| crystal | space group | case | method | remark | result |
|---|---|---|---|---|---|
| diffusion of Cu_i along the (101̄2) twin interface in TaN (WC type) | - | - | RPBE | not checked against measurements | E_segr vs the same defect in bulk TaN (<0 = bound) -4.89 eV |
| Si | Fd-3m | ordered alloy with Mg on 1 of 16 Si sites, neutral Si15Mg cell of symmetry F-43m, in shear on (111) along [11-2], other stresses relaxed | PBEsol | not checked against measurements; the structure may change to another form before the highest stress; the unstrained cell is only metastable, so the peak may mark the guest's rearrangement and not the crystal's failure; earlier instabilities weren't tested; the guest probably rearranges at a first, lower peak | ideal shear strength (a later, higher peak of the true stress) 3.69 GPa |
| H2O2 adsorbed on bare Al(111) | - | coverage 0.91 per nm², reacted: split into OH2 (on Al) and O (on Al), 1 O-O and 1 O-H bonds opened and 1 O-H bond formed | r2SCAN+rVV10 | - | minimum O-Al distance between adsorbate O and surface Al 1.83 angstrom |
| Ir(111) slab with a p(2×2) array of O adatoms in threefold fcc positions (¼ monolayer) | - | Cl atom (in Cl2Ga; bonded to Ga, and to Ir of the surface) of reacted GaCl3 (split into Cl2Ga (on Ir) and Cl (on Ir)), at a coverage of 0.98/nm² | PBEsol ΔSCF on r2SCAN+rVV10 geometries | its lab check passed, but had no case like this; other products may be lower | Cl 2p3/2 core-level binding energy relative to E_F (calibrated against one experimental peak) 198.17 eV |
| amorphous indium gallium zinc oxide with an atomic ratio of In:Ga:Zn = 1:3:6 | - | O atom (bonded to 1 Ga and 3 Zn; 2.99 Å from the defect) at an O vacancy (charge 0; the missing O was bonded to 4 Zn; nearest metals Zn at 1.6 Å, Zn at 1.8 Å, Zn at 1.9 Å, Zn at 2.6 Å and Ga at 3.5 Å) | LAK on r2SCAN geometries | such values missed their lab check; a learned potential made the glass | ¹⁷O quadrupolar coupling constant C_Q 3.93 MHz |
| aqueous oxidation of the Si-Si bond of SiF3-SiH2PH2 (a cluster model of phosphorus-doped silicon) by HO2⁻ | - | stepwise oxidation mechanism, 3 additional explicit waters, etchant concentration 1 mol/L | ωB97M-V/SMD//B3LYP-D4 | this method missed its lab check; no saddle was found, so a constrained structure stands in for it | activation free energy from the separated reactants to the first transition state (Si–O bond formation) at 25 °C 17.9 kJ mol⁻¹ |
| wurtzite ZnO(101̄0) fluorinated to 11.9 F/nm² | - | surface O atom (bonded to 3 Zn, and to In of the adsorbate; 1.7 Å below the adsorbate-free surface's top heavy atom) beside reacted InMe3 (split into C2H6In (on F and O) and CH3 (on Zn)), at a coverage of 0.75/nm² | HSE06 ΔSCF on r2SCAN+rVV10 geometries | its lab check passed, but had no case like this; the surface is metastable, as it has a lower form; other products may be lower | O 1s binding energy (referenced to the vacuum level of the adsorbate-free surface, calibrated to one measured line) 537.10 eV; O 1s chemical shift referenced to the substrate's own O 1s line -0.14 eV |
| C | Fd-3m | O on C's site next to O on C's site, charge +1, Cs symmetry, atom: the defect's O with the longer distance to its nearest C, with 3 C as neighbours | r2SCAN | - | Einstein frequency along the stiffest axis (all other atoms fixed) 722 cm⁻¹; middle principal Einstein frequency of the atom with the rest of the lattice held fixed 714 cm⁻¹; single-atom vibrational frequency in the softest direction with all other atoms frozen 636 cm⁻¹ |
| amorphous indium gallium zinc oxide with an atomic ratio of In:Ga:Zn = 1:2:1 | - | Zn atom (bonded to 5 O; 3.51 Å from the defect) at interstitial H (charge +1; as a hydroxyl; nearest metals Ga at 2.4 Å, Ga at 2.5 Å, In at 2.6 Å, Ga at 2.7 Å and In at 3.0 Å) | LAK on r2SCAN geometries | such values missed their lab check; a learned potential made the glass | C_Q(⁶⁷Zn) 11.8 MHz |
| hydroxylated bixbyite In₂O₃ (111) surface at a bridging-OH density of 3.4 nm⁻² | - | etch step *In + *OH + HF(g) → *In-F + H2O(g) (HF turning OH into H2O), 1.78 nm² supercell | RPBE//r2SCAN+rVV10 | not checked against measurements | E_ads of the reactant (negative if bound) -0.63 eV; net energy change from isolated reactants to isolated products -0.48 eV; ΔE_rxn (separated reactants → separated products, best site found) -0.48 eV; adsorbed product complex energy with respect to the isolated reactants -0.76 eV |
| CH2 adsorbed on Al/Rh-terminated RhAl(110) precovered with 7.9 CH3 per nm² | - | 1.01 nm² cell | RPBE//rev-vdW-DF2 | the same calculation in rev-vdW-DF2 missed its lab check on clean surfaces | E_form using CH₄ gas and H₂ gas as references 2.78 eV; shift in adsorption energy vs. the clean surface (positive if weaker) 1.07 eV |
| H-terminated Si₀.₅Ge₀.₅(100)-(2×1) with one H per dimer atom | - | etch step (*GeH)(*Si)2Si(OH) + H2O(g) → (*GeH)(*Si)Si(OH)2 + *SiH (H2O breaking the Si-Si back bond), Si site, nearest neighbors before the step: O 1.66 Å, Si 2.35 Å, Si 2.36 Å, Ge 2.47 Å, bond broken: 2.36 Å, cell area: 1.22 nm² | transition-state theory on rev-vdW-DF2//r2SCAN+rVV10 | r2SCAN+rVV10 missed its lab check on barriers; one random arrangement of the alloy | decadic logarithm of the barrier-crossing frequency per vacant site in s⁻¹ from the gas at 1 Torr and 25 °C -15.8; decadic logarithm of the barrier-crossing frequency per vacant site in s⁻¹ from the gas at 1 Torr and 250 °C -8.3; decadic logarithm of the barrier-crossing frequency per vacant site in s⁻¹ from the gas at 1 Torr and 600 °C -4.1; log₁₀[k(25 °C)/s⁻¹] for reaction from the adsorbed complex -13.2; log₁₀[k(250 °C)/s⁻¹] for reaction from the adsorbed complex -2.8; log₁₀[k(600 °C)/s⁻¹] for reaction from the adsorbed complex 2.8 |
| O vacancy in amorphous In–Ta–O with a cation ratio In:Ta of 5:1 | - | E_F at the CBM, referenced to ½O₂ | r2SCAN | a learned potential made the glass; not checked against measurements; single trapped electrons weren't searched, and may be lower in hybrids | standard deviation of the site-dependent formation energy for the charge state q = +2 0.79 eV |
| normal spinel magnesium aluminum oxide | - | tantalum interstitial | DD-RSH-CAM | - | nearest-neighbour Ta–O distance, charge state +5 1.89 angstrom; nearest-neighbour Ta–O distance, charge state +4 1.97 angstrom; nearest-neighbour Ta–O distance, charge state +3 2.03 angstrom; nearest-neighbour Ta–O distance, charge state +2 2.12 angstrom; nearest-neighbour Ta–O distance, charge state +1 1.87 angstrom; nearest-neighbour Ta–O distance, charge state 0 1.88 angstrom |
| rutile GeO₂ with 5.6 substitutions per nm² (2 Cl for one O) on its originally clean (110) facet | - | reaction O(surface) + Cl2(g) → 2 Cl(surface) + 1/2 O2(g), surface unit cell of 1.07 nm² | RPBE//r2SCAN+rVV10 | not checked against measurements; a rebuilt layer, which a real surface needn't reach; sensitive to the slab's thickness | avg. reaction energy, zero to current coverage -0.43 eV |
| O vacancy close to the interface between SiO₂ and 4H-SiC(11̄00) | - | distance to interface 1 = 0.4 Å, in a-SiO₂, Si coordination number 2 | HISS | one site in one model; shallow levels aren't counted; its rebonding leaves an atom further out short of a bond; involves a charge that breaks a bond of the interface's own | favoured charge state with the Fermi energy at the 4H-SiC VBM 2 e; q at E_F = E_CBM (4H-SiC) -1 e |
| h-BN | P63/mmc | Mg on B's site next to N on B's site, at the measured lattice, charge +2, spin 1/2, about C1 symmetry, nucleus: N with 2 B at 1.39 to 1.42 Å and 1 Mg at 1.94 Å, 2.66 Å from the atom with the most spin | HSE06 | - | ¹⁴N isotropic hyperfine coupling constant 31.3 MHz; ¹⁴N anisotropic hyperfine constant b (A∥ = a + 2b) 8.53 MHz; ¹⁴N nuclear quadrupole coupling constant -1.81 MHz; asymmetry parameter η 0.62; net unpaired spin inside the atomic Voronoi polyhedron 0.160 electrons; PAW-sphere s spin population of the atom 0.013 electrons |
| substitutional zinc (Zn_Hf) near the interface in an amorphous HfO₂-on-In₃GaZn₂O₈ stack, both layers amorphous | - | distance to interface 2 = 0.9 Å, in a-HfO₂, O coordination number 8 | HSE06 | one site in one model; shallow levels aren't counted; includes a wider rearrangement of the stack | q(E_F = E_VBM), a-In₃GaZn₂O₈ 2 e; q(E_F = E_CBM), a-In₃GaZn₂O₈ -2 e |
| Ca/Si co-substituted wurtzite AlN with cation-site fractions of 16.7% Ca and 16.7% Si | - | (0001) film with ε_xx = ε_yy = -2% in the film plane, one Al₃₂Ca₈Si₈N₄₈ SQS supercell, all dipoles reversed together via the layered hexagonal structure | r2SCAN | not checked against measurements | ferroelectric switching energy barrier 581.2 meV per formula unit; ΔE(reversed − initial), same dopant site occupancy -10.1 meV per formula unit; P_s along c (ΔP/2) 136.1 μC/cm² |
| the transition state for diffusion of H into the Si-terminated Mo3Si(110) surface | - | the most weakly bound atom of an adsorbed layer of 10.3 H atoms/nm² (7 per cell), with the others left on the surface, between its most stable site up to 2.15 Å deep and that 2.15 to 4.3 Å deep | rev-vdW-DF2 | - | vibrational wavenumber of H in the frozen host (lower of two modes normal to the path) 1471 cm⁻¹; H vibrational frequency (higher of two transverse modes, frozen lattice) 1890 cm⁻¹ |
| initially clean TiN(100) with 22.4 O atoms added per nm² | - | recoil ejection of O from the surface, individual trajectory of oxygen recoiling perpendicularly outward from the very top of the slab, initial kinetic energy 9.905 eV, 2 O–Ti bonds to the surface, 0 K, 0.71 nm² cell | r2SCAN molecular dynamics | - | kinetic energy of O along the surface normal at t = 5.1 fs 7.88 eV; kinetic energy of O along the surface normal at t = 11.27 fs 4.50 eV; kinetic energy of O along the surface normal at t = 18.16 fs 2.58 eV; kinetic energy of O along the surface normal at t = 28.89 fs 1.54 eV; kinetic energy of O along the surface normal at t = 42.97 fs 0.91 eV; kinetic energy of O along the surface normal at t = 59.72 fs 0.62 eV |
| Si2N2O | Cmc21 | P on Si's site, net spin 0 μB at charge -1 and 1 μB at charge -2 | HSE06 | it has rearranged away from the named sites; one charge is never the lowest (negative U); such barriers missed their lab check, and real ones can be far lower | classical barrier to electron trapping by the defect in charge state -1, from configuration-coordinate curves 0.61 eV |
| a single Ir adatom on Pd(100) | - | - | PBEsol | the same calculation in r2SCAN+rVV10 missed its lab check on barriers | lowest-barrier direction's hop activation energy 1.372 eV; activation barrier for atomic exchange between the adatom and the surface layer 0.346 eV |
| hydroxylated m-HfO₂(1̄11) with terminal and bridging OH coverages of 2.3 and 2.3 nm⁻² | - | Si atom (bonded to 2 H and N, and to 2 O of the surface) of intact adsorbed SiH3(NEt2), at a coverage of 0.76/nm² | r2SCAN ΔSCF on r2SCAN+rVV10 geometries | its lab check passed, but had no case like this | Si 2p3/2 binding energy (referenced to the vacuum level of the adsorbate-free surface, calibrated to one measured line) 106.22 eV |
| amorphous indium gallium zinc oxide with an atomic ratio of In:Ga:Zn = 3:2:1 | - | Zn atom (bonded to 5 O; to 4 O without the defect; 2.65 Å from the defect) at an O vacancy holding two H (charge 0; as two H on metals; the missing O was bonded to 2 In, 1 Ga and 1 Zn; nearest metals Zn at 1.7 Å, Ga at 2.0 Å, In at 2.8 Å, In at 2.8 Å and In at 3.2 Å) | LAK on r2SCAN geometries | such values missed their lab check; a learned potential made the glass; includes a lasting rearrangement of the glass | C_Q(⁶⁷Zn) 37.3 MHz |
| excess B atom in non-crystalline W₆₄B₂₀N₁₆ | - | seeded in the largest open-volume sites and relaxed, site-averaged | PBEsol on r2SCAN geometries | the same calculation in r2SCAN missed its lab check; a learned potential made the glass; the glass settled further at some sites; single hops understate the barrier to diffusion | minimum migration energy for one hop 1.27 eV; saddle-point solution energy of the lowest-barrier hop vs. bulk B 0.87 eV |
| amorphous InGaO_x (In/Ga = 1/5) | - | Ga atom (bonded to 4 O at 1.84 to 1.87 Å), undefected host, quenched structure no. 7 | r2SCAN | such values missed their lab check; a learned potential made the glass | ⁷¹Ga C_Q -10.8 MHz; electric field gradient asymmetry parameter 0.72 |
| the reaction MoO(acac)2* → Mo(acac)2* + O* on Mo(111) | - | acac: acetylacetonate | optB88-vdW//rev-vdW-DF2 | this method puts whole depositions too far uphill | ΔE of reaction with adsorbates at infinite separation 0.04 eV |
| non-polar orthorhombic (Pbcn) Hf0.75Zr0.25O2 with Ga on 6.25% of the cation sites and compensating vacancies on 1.56% of the O sites | - | stress-free, one quasi-random Hf23Zr7Ga2O63 cell | HSE06 on r2SCAN+rVV10 geometries | not checked against measurements | energy relative to the polar orthorhombic Pca2_1 phase 10.3 meV per formula unit |
| bare GaN(10-10) | - | W atom (bonded to 6 C, and to Ga of the surface) of intact adsorbed W(CO)6, coverage 1.01 per nm² | PBEsol ΔSCF on r2SCAN+rVV10 geometries | its lab check passed, but had no case like this; its calibration, in a metal, may not carry over; at best metastable, as a reacted form is lower; less sure for a transition metal in a compound | W 4f7/2 binding energy (referenced to the vacuum level of the adsorbate-free surface, calibrated to one measured line) 37.12 eV |
| the reaction Cu(P(CH3)3)(Cp)* → Cu(Cp)* + P(CH3)3* on Al-terminated θ-CuAl2(001) precovered with 6.0 C2H5 per nm² | - | 1.83 nm² cell | rev-vdW-DF2 | this method missed its lab check on clean surfaces' barriers; the surface itself rearranges; the layer rearranges into a higher form than its reference, and a lower one may exist; the search may have missed a lower arrangement of the layer; getting through the layer probably has a higher barrier; it binds differently on the clean surface | transition-state energy relative to that on the clean surface, both referenced to the gas phase 2.68 eV |
| amorphous GaZnO_x (Ga/Zn = 1/5) | - | O atom (bonded to 1 Ga and 3 Zn; 3.09 Å from the defect) at an O vacancy (charge 0; the missing O was bonded to 1 Ga and 3 Zn; nearest metals Ga at 1.5 Å, Zn at 1.6 Å, Zn at 2.7 Å, Zn at 2.8 Å and Zn at 3.1 Å) | r2SCAN | not checked against measurements; a learned potential made the glass; with the core hole its sign may differ | initial-state ΔBE(O 1s) vs. the O mean in the defect-free film 0.07 eV; initial-state ΔBE(O 1s) vs. the same atom without the defect -0.38 eV |